DFT results

Compound  Space group  Theory  Result
AcPbBi2  P4/mmm, tetragonal  PBEsol  ω_ln 5.4 meV; defect-free London length λ_L 43 nm; clean-limit coherence length 204 nm; Fermi-surface variation of the superconducting energy gap Δ 35 %; product λ⟨ω²⟩ of EPC constant and mean square phonon frequency 41 meV²
Th2Ag  I4/mcm, tetragonal  PBEsol  ω_ln 7.8 meV; defect-free London length λ_L 63 nm; clean-limit coherence length 86 nm; Fermi-surface variation of the superconducting energy gap Δ 24 %; product λ⟨ω²⟩ of EPC constant and mean square phonon frequency 60 meV²
BaTl2Ga2  I4/mmm, tetragonal  PBEsol  ω_ln 8.3 meV; defect-free London length λ_L 55 nm; clean-limit coherence length 4521 nm; product λ⟨ω²⟩ of EPC constant and mean square phonon frequency 47 meV²
dibarium nitride (Ba2N)  R-3m, rhombohedral  PBEsol  ω_ln 15.9 meV; defect-free London length λ_L 109 nm; clean-limit coherence length 150 nm; Fermi-surface variation of the superconducting energy gap Δ 65 %; product λ⟨ω²⟩ of EPC constant and mean square phonon frequency 258 meV²
La3IrPt2Sn3  P-62m  PBEsol  ω_ln 11.5 meV; product λ⟨ω²⟩ of EPC constant and mean square phonon frequency 36 meV²
LiBeGe  F-43m, cubic  PBEsol  ω_ln 24.5 meV; defect-free London length λ_L 33 nm; clean-limit coherence length 284 nm; Fermi-surface variation of the superconducting energy gap Δ 9 %; product λ⟨ω²⟩ of EPC constant and mean square phonon frequency 688 meV²
Mo2NH  R-3m, rhombohedral  PBEsol  ω_ln 32.0 meV; defect-free London length λ_L 46 nm; clean-limit coherence length 40 nm; Fermi-surface variation of the superconducting energy gap Δ 40 %; product λ⟨ω²⟩ of EPC constant and mean square phonon frequency 1361 meV²
TiPd3Zn2H  P4/mmm  PBEsol  ω_ln 25.5 meV; defect-free London length λ_L 40 nm; clean-limit coherence length 4643 nm; product λ⟨ω²⟩ of EPC constant and mean square phonon frequency 991 meV²
LiScZrRu  F-43m, cubic  PBEsol  ω_ln 16.0 meV; defect-free London length λ_L 51 nm; clean-limit coherence length 1071 nm; product λ⟨ω²⟩ of EPC constant and mean square phonon frequency 193 meV²
TiCu2Zn  Fm-3m, cubic  PBEsol  ω_ln 14.7 meV; product λ⟨ω²⟩ of EPC constant and mean square phonon frequency 88 meV²; superconducting thermodynamic critical field B_c at T = 0 K 0 mT
ScMg2  I4/mmm, tetragonal  PBEsol  ω_ln 18.3 meV; product λ⟨ω²⟩ of EPC constant and mean square phonon frequency 123 meV²
SrLaCu2Sb2  P-3m1, trigonal  PBEsol  ω_ln 10.7 meV; product λ⟨ω²⟩ of EPC constant and mean square phonon frequency 40 meV²